Calculated properties

When an O atom (neighbours Ga at 1.87 Å (which has 4 O), Ga at 1.94 Å (6 O), Ga at 1.94 Å (3 O); 2.71 Å from the defect) at interstitial H (charge -1; as H on metal; nearest metals Ga at 1.5 Å, Ga at 2.6 Å, Ga at 3.4 Å, Ga at 3.4 Å and Ga at 3.5 Å) in a-Ga2O3 is calculated with HSE06 ΔSCF on r2SCAN geometries (remark: not checked against measurements; a learned potential made the glass; usually not the lowest form at this charge; without the cell's charged background, about 0.2 eV higher per unit of positive charge), the oxygen 1s core-level binding energy minus its mean value in the film without defects is -0.12 eV.